Computed values

compound & symmetry & case & theory & remark & result \\
\hline
CrAgTe$_{2}$ & R$\bar{3}$m & (11$\bar{2}$0) facet, thickness t = 3.9 Å & r²SCAN+SOC & - & surface energy 0.4 J/m² \\
Co$_{4}$Ir$_{2}$TaTi & Pmm2 & - & MACE-MPA-0 (machine-learned potential) & - & average volume per atom 13 Å^3/atom \\
PtAgBi2 & P-3m1 & Si substituting for Bi, 1 in 18 & DFT-r2SCAN & - & electronic density of states near the Fermi level (within about 0.4 eV) 0.347 states/eV per atom \\
AlB2P2As & I-4m2 & (100) surface, 3.4 Å film & GW (G₀W₀@r²SCAN) & - & computed energy band gap 2.8 eV \\
Al$_{5}$Rh$_{4}$Ru & P4/mmm & (101) facet, thickness t = 11.7 Å & optPBE-vdW & - & electronic density of states near the Fermi level (within about 0.2 eV) 0.433 states/eV per atom \\
Ni$_{3}$MnTeSe$_{3}$ & R3m & - & DFT-r2SCAN & - & ΔH$_{f}$ -0.3 eV/atom \\
Ga$_{4}$MgSr & P$\bar{6}$m2 & (11$\bar{2}$0) facet, thickness t = 6.6 Å & DFT-HSE06 & - & computed energy band gap 0.0 eV \\
PbSr$_{4}$Se$_{5}$ & I4/m & (100) facet, thickness t = 14.7 Å & BEEF-vdW & doubtful: it includes the strain energy of another functional's geometry & surface energy 0.5 J/m² \\
Al$_{3}$CuPd$_{2}$La$_{3}$ & P31m & Zr$_{La}$ center, sublattice concentration 1/9 & optB88-vdW & doubtful: it includes the strain energy of another functional's geometry & substitution energy 0.6 eV \\
Ir$_{5}$Mo & C2/m & - & r²SCAN+D3(BJ)-ATM & - & ΔH$_{f}$ -0.2 eV/atom \\
WMnNi2 & I4/mmm & (100) surface, 7.1 Å film & DFT-r2SCAN & - & magnetic moment per atom 0.7 μ_B/atom \\
HfNb2MoC4 & C2/m & (010) surface, 4.7 Å film & HSE12s & - & electronic density of states near the Fermi level (within about 0.2 eV) 0.398 states/eV per atom \\
Ni$_{2}$Fe$_{2}$Zr$_{7}$HfAs$_{4}$ & Cm & - & r²SCAN+rVV10 & - & ΔH$_{f}$ -0.8 eV/atom \\
Nb$_{2}$TiSnS$_{8}$ & - & two-dimensional crystal & HISS & - & workfunction 6.0 eV \\
Cu$_{2}$CeMg & P6$_{3}$/mmc & - & HLE17 & - & electronic density of states near the Fermi level (within about 0.2 eV) 3.264 states/eV per atom \\
SnMg$_{2}$GeN$_{4}$ & Pc & - & DFT-r2SCAN & - & computed largest energy gap near the Fermi level 2.309 eV; computed E$_{LUMO}$ − E$_{HOMO}$ 2.309 eV \\
Al$_{3}$GaPSb$_{3}$ & Amm2 & - & DFT-HSE06 & doubtful: it includes the strain energy of another functional's geometry & ΔH$_{f}$ -0.3 eV/atom \\
La2CuGa4Al3 & C222 & Sn substituting for Ga (site 2 of 3), 1 in 12 & DFT-r2SCAN & - & electronic density of states near the Fermi level (within about 0.4 eV) 0.301 states/eV per atom \\
CdNaSbS$_{3}$ & C2/c & (110) facet, thickness t = 8.5 Å & DFT (LDA) & doubtful: it includes the strain energy of another functional's geometry & surface energy 0.4 J/m² \\
PtTiS$_{4}$ & P$\bar{3}$m1 & - & SCAN & - & electronic density of states near the Fermi level (within about 0.4 eV) 0.183 states/eV per atom \\
Pt$_{2}$W & Cmcm & (001) facet, thickness t = 9.0 Å & DFT-HSE06 & - & electronic density of states near the Fermi level (within about 0.2 eV) 0.400 states/eV per atom \\
Co3Cu & - & (11-20) film, about 7 Å thick ({110} on the underlying cubic axes), with Pd for the outermost Cu & DFT-PBEsol & - & mean nearest-neighbour distance 2.376 Å; vertical height h between the lowest and highest atoms 6.472 Å; substituent–host nearest-neighbor distance in the film 2.525 Å \\
Nb$_{3}$B$_{2}$ & P4/mbm & - & r²SCAN+SOC & doubtful: it includes the strain energy of another functional's geometry & ΔH$_{f}$ -0.7 eV/atom \\
D019 Fe$_{3}$Ge & P6$_{3}$/mmc & (10$\bar{1}$0) facet, thickness t = 4.4 Å & PBEsol+DMFT & - & max. long-lived d moment (PM state) 1.990 μ_B; maximum equal-time d-shell moment 2.443 μ_B \\